According to a collision-limit estimate on ωB97M(2)//PBE0-D3(BJ), the gas-phase reaction AlCl2(OSiH3) → AlCl(OSiH3) + Cl (remark: not checked against measurements) has an upper-bound log10 k(p→∞) at 200 °C, with k in s⁻¹ of -36.0, an upper-bound log10 k(p→∞) at 300 °C, with k in s⁻¹ of -26.7 and an upper-bound log10 k(p→∞) at 400 °C, with k in s⁻¹ of -20.1.